Computed values

Compound	Space group	Case	Theory	Remark	Result
the gas-phase reaction BBr3(PH3) → BBr3 + PH3	-	-	r²SCAN-D4//PBE0-D3(BJ)	this method missed its lab check	ΔH_diss(298 K) of the bond 47.2 kJ mol⁻¹
amorphous InGaZnO4 quenched at 270 K/ps	-	O atom (bonded to 2 In, 1 Ga and 1 Zn; 2.39 Å from the defect) at an O vacancy holding one H (charge +1; as H on metal; the missing O was bonded to 1 In and 2 Ga; nearest metals Ga at 1.8 Å, Ga at 2.0 Å, In at 2.5 Å, In at 3.2 Å and Zn at 3.2 Å)	DFT-r2SCAN	such values missed their lab check; a learned potential made the glass; includes a lasting rearrangement of the glass	nuclear quadrupole coupling constant C_Q of ¹⁷O 3.17 MHz; EFG asymmetry parameter η 0.10
amorphous In2O3	-	O atom (bonded to 4 In; 3.57 Å from the defect) at interstitial H (charge -1; as H on metal; nearest metals In at 1.8 Å, In at 2.0 Å, In at 2.5 Å, In at 3.3 Å and In at 3.7 Å)	DFT-r2SCAN	not checked against measurements; a learned potential made the glass; usually not the lowest form at this charge; without the cell's charged background, about 0.2 eV higher per unit of positive charge; with the core hole its sign may differ	initial-state O 1s core-level binding energy shift relative to the O average in the defect-free film -0.17 eV; O 1s BE shift (initial state only, same atom, defective minus pristine) -0.04 eV
copper	Fm-3m	free-standing (111) slab, 1.24 nm thick,, thickness: 6 atomic layers, adsorbate: N (ordered, top side only), coverage: 9 atoms/nm²	DFT-r2SCAN	the adsorbed layer is unstable against desorbing as molecules	maximum magnetic moment per atomic site 0.00 μ_B
bare molybdenum(110)	-	inhibitor layer of butyltrihydroxysilane (bound by Si(nBu)(OH)3 → SiC4H11O3* + ½ H2), 1.54 nm² supercell	RPBE//r²SCAN+rVV10	r2SCAN+rVV10 missed its lab check on layers' densities and losses; its electronic state is in doubt	reaction energy per additional molecule on increasing the coverage from 4.6 to 5.2 nm⁻² 2.19 eV; reaction energy per additional molecule on increasing the coverage from 5.2 to 5.9 nm⁻² 3.43 eV
alpha-quartz silica	P3221	Sn_Si–N_O complex, charge 0, spin 1/2, about C1 symmetry, nucleus: O with 2 Si at 1.62 Å, 2.79 Å from the atom with the most spin	r²SCAN on HSE06 geometries	in a test radical the isotropic part was over 25% off the all-electron value	a_iso(¹⁷O) 0.81 MHz; anisotropic part b of the ¹⁷O hyperfine interaction (A∥ = a_iso + 2b) -1.90 MHz
CH3NH adsorbed on Al/Ni-terminated NiAl(110)	-	-	rev-vdW-DF2	-	nearest surface Al distance from adsorbate N 1.93 Å; nearest surface Ni distance from adsorbate N 2.06 Å; length of the C–H bond in the adsorbed state 1.10 Å; length of the C–N bond in the adsorbed state 1.48 Å; length of the N–H bond in the adsorbed state 1.03 Å
4H-silicon carbide	-	F_i–B_Si complex, lowest-energy configuration for each charge state	DFT-HSE06	the pair may not be bound; not checked against measurements	lowest of the three principal elastic dipole components, charge -2, Fermi level pinned to the VBM (positive = lattice dilation) 1.3 eV; intermediate principal value of the force dipole tensor (elastic dipole, positive for dilation of the crystal) in the -2 charge state, EF at the valence band top 1.5 eV; most positive principal value of the elastic dipole tensor for charge state -2, Fermi level pinned at the VBM (positive for an expansive defect) 10.8 eV